Simulation summary

| formula | symmetry | case | functional | remark | result |
|---|---|---|---|---|---|
| beta-Si3N4 | - | pair made of a carbon-on-silicon substitution and a hafnium-on-silicon substitution (CSi–HfSi) | HSE | some electrons of C_Si–Hf_Si(-4) may be the host's own; C_Si–Hf_Si(-4) may not be converged; C_Si(-4) can rearrange into a lower defect; some electrons of C_Si(-4) may be the host's own; C_Si(-4) may not be converged; some electrons of Hf_Si(-2) may be the host's own | Eb (energy cost of separating the pair) for EF at the CBM 0.86 eV |
| HgZn2Te3 | Cc | Hg vacancy | HSE | further charges may be stable | (-/2+) charge transition level above the VBM 0.11 eV; (-/2+) charge transition level below the CBM 1.33 eV; (2-/-) charge transition level above the VBM 0.11 eV; (2-/-) charge transition level below the CBM 1.33 eV |